{"formula": "AgCrSe2", "sg": "R3m, no. 160", "xc": "r2SCAN and HSE06", "strongest infrared line [cm-1]": 235, "strongest infrared line's intensity [km/mol]": 586, "total infrared intensity [km/mol]": 768, "highest polar longitudinal frequency [cm-1]": 272}
{"formula": "TiVO4", "sg": "Pmn21", "xc": "r2SCAN+U and HSE06", "strongest infrared line [cm-1]": 501, "strongest infrared line's intensity [km/mol]": 2930, "total infrared intensity [km/mol]": 11140, "highest polar longitudinal frequency [cm-1]": 935}
{"formula": "Na5P3O10", "sg": "C2/c, no. 15", "xc": "r2SCAN meta-GGA", "strongest infrared line [cm-1]": 873, "strongest infrared line's intensity [km/mol]": 1164, "total infrared intensity [km/mol]": 8028, "highest polar longitudinal frequency [cm-1]": 1246}
{"formula": "pyrochlore Y2V2O7", "xc": "PBEsol+U", "strongest infrared line [cm-1]": 160, "strongest infrared line's intensity [km/mol]": 7763, "total infrared intensity [km/mol]": 19223, "highest polar longitudinal frequency [cm-1]": 684}
{"formula": "FeNbO4", "sg": "C2/m, no. 12", "xc": "r2SCAN+U and HSE06", "strongest infrared line [cm-1]": 458, "strongest infrared line's intensity [km/mol]": 2230, "total infrared intensity [km/mol]": 9214, "highest polar longitudinal frequency [cm-1]": 1005}
{"formula": "yavapaiite-type BaTi(PO4)2", "xc": "r2SCAN meta-GGA", "strongest infrared line [cm-1]": 936, "strongest infrared line's intensity [km/mol]": 3357, "total infrared intensity [km/mol]": 14627, "highest polar longitudinal frequency [cm-1]": 1182}
{"formula": "Cr2SnTeO8", "sg": "Cmmm, no. 65", "xc": "r2SCAN+U and HSE06", "strongest infrared line [cm-1]": 502, "strongest infrared line's intensity [km/mol]": 3499, "total infrared intensity [km/mol]": 9655, "highest polar longitudinal frequency [cm-1]": 800}
{"formula": "BaCoO2", "sg": "P3121, no. 152", "xc": "r2SCAN+U and HSE06", "strongest infrared line [cm-1]": 504, "strongest infrared line's intensity [km/mol]": 833, "total infrared intensity [km/mol]": 2560, "highest polar longitudinal frequency [cm-1]": 630}
{"formula": "La2Zr2O5Se2", "sg": "I4/mmm, no. 139", "xc": "r2SCAN meta-GGA", "strongest infrared line [cm-1]": 254, "strongest infrared line's intensity [km/mol]": 4229, "total infrared intensity [km/mol]": 14092, "highest polar longitudinal frequency [cm-1]": 944}
{"formula": "KZnB3O6", "sg": "P-1", "xc": "r2SCAN meta-GGA", "strongest infrared line [cm-1]": 1230, "strongest infrared line's intensity [km/mol]": 1698, "total infrared intensity [km/mol]": 8205, "highest polar longitudinal frequency [cm-1]": 1531}
{"formula": "SrIn2Te2Se2", "sg": "Cccm, no. 66", "xc": "r2SCAN+rVV10 and r2SCAN", "strongest infrared line [cm-1]": 181, "strongest infrared line's intensity [km/mol]": 308, "total infrared intensity [km/mol]": 1253, "highest polar longitudinal frequency [cm-1]": 223}
{"formula": "monoclinic NaN3", "xc": "r2SCAN meta-GGA", "strongest infrared line [cm-1]": 2189, "strongest infrared line's intensity [km/mol]": 1315, "total infrared intensity [km/mol]": 1654, "highest polar longitudinal frequency [cm-1]": 2272}